Calculated properties

Ni3Ru7 [P-6m2], Co-for-Ru substitution (CoRu) (site 2 of 4), 14.3% Co; SCAN+rVV10; DOS near EF (about ±0.4 eV) 1.079 states/eV per atom; spin polarization near the Fermi level -22.87 %; net spin magnetization integrated over the cell 3.314 μB; maximum local spin moment 1.718 μB
LaNiO3 [R-3c]; DFT-PBEsol; DOS near EF (about ±0.4 eV) 0.423 states/eV per atom
Cu6NiRh [P4/mmm], neutral H interstitial (H_i), 32-atom cell; DFT-r2SCAN; DOS near EF (about ±0.4 eV) 0.691 states/eV per atom
δ′-Ti2N, In-for-Ti substitution (InTi), 1 in 20; DFT-r2SCAN; DOS near EF (about ±0.4 eV) 0.508 states/eV per atom
Rh2MgSrGe2 [P4mm], Sn-for-Ge substitution (SnGe) (site 1 of 2), 1 in 8; DFT-r2SCAN; DOS near EF (about ±0.4 eV) 0.382 states/eV per atom
NbW3Co2Ni2Ge4 [Pm]; r2SCAN+rVV10; DOS near EF (about ±0.4 eV) 0.599 states/eV per atom; mixing energy relative to NbW3Ni4Ge4 and NbW3Co4Ge4 in the Pm structure 11.58 meV per atom
Sn2AsTe [P-3m1], neutral antisite Sn on the As sublattice (SnAs) (site 1 of 2), 36-atom cell; optB88-vdW; DOS near EF (about ±0.4 eV) 0.428 states/eV per atom
1T-PdTe2; MS-PBEl; DOS near EF (about ±0.4 eV) 0.447 states/eV per atom
β-ZrSi [Cmcm], Sn substituting for Si, 1 in 12; DFT-PBEsol; DOS near EF (about ±0.4 eV) 0.351 states/eV per atom
BiPd4P [Cm]; HISS; DOS near EF (about ±0.4 eV) 0.253 states/eV per atom
Al7MgBa2 [P-4m2]; DFT-HSE06; DOS near EF (about ±0.4 eV) 0.234 states/eV per atom
Pt2YGe2 [Cmme], Zn-for-Ge substitution (ZnGe) (4-fold site), 1 in 12; DFT-HSE06; DOS near EF (about ±0.4 eV) 0.383 states/eV per atom
Zn2Pd2Ca [I4/mmm], neutral Pd vacancy (VPd) (4-fold site), 30-atom cell; r2SCAN+SOC; DOS near EF (about ±0.4 eV) 0.338 states/eV per atom
Cu2AgPt9 [P4/mmm], Pb-for-Ag substitution (PbAg), 1 in 4; SOGGA; DOS near EF (about ±0.4 eV) 0.886 states/eV per atom
La4PoTe3 [Pm-3m], neutral La vacancy (next to 6 Te), 32-atom cell; LDA+SOC; DOS near EF (about ±0.4 eV) 0.747 states/eV per atom
Ag5Pt4 [I4/mmm], Cu-for-Pt substitution (CuPt), 1 in 12; DFT-PBEsol; DOS near EF (about ±0.4 eV) 0.604 states/eV per atom
AlTa4Si [P4/mcc]; DFT-PBEsol; DOS near EF (about ±0.4 eV) 0.595 states/eV per atom
ZnNiPt2 [P4/mmm], Cu-for-Ni substitution (CuNi), 1 in 8; DFT-PBEsol; DOS near EF (about ±0.4 eV) 0.895 states/eV per atom; spin polarization near the Fermi level -11.52 %; net spin magnetization integrated over the cell 4.178 μB; maximum local spin moment 0.578 μB
Y6Ge2SbSe3 [P-1], neutral antisite Sb on the Y sublattice (SbY) (next to 1 Ge, 2 Sb and 3 Se), 36-atom cell; DFT-PBEsol; DOS near EF (about ±0.4 eV) 0.231 states/eV per atom
GaFe4Sc [F-43m], Hf-for-Sc substitution (HfSc), 1 in 4; HISS; DOS near EF (about ±0.4 eV) 0.317 states/eV per atom; spin polarization near the Fermi level -20.20 %; net spin magnetization integrated over the cell 41.93 μB; maximum local spin moment 3.012 μB
Sc6Si2C [Fm-3m]; DFT-HSE06; DOS near EF (about ±0.4 eV) 0.741 states/eV per atom
AgPdO3 [Cmmm], S-for-O substitution (SO) (3-fold site), 1 in 18; DFT-PBEsol; DOS near EF (about ±0.4 eV) 0.391 states/eV per atom
Al2Mg6Sr [P4/mmm], neutral Mg vacancy (VMg) (site 1 of 3), 72-atom cell; r2SCAN+rVV10; DOS near EF (about ±0.4 eV) 0.418 states/eV per atom
MoTa5N6 [P-6], neutral antisite Mo on the Ta sublattice (MoTa) (site 3 of 4), 36-atom cell; DFT-r2SCAN; DOS near EF (about ±0.4 eV) 0.318 states/eV per atom